DFT results

* Co2LaB2 [I4/mmm, tetragonal]: BEEF-vdW volume 13.3 Å3/atom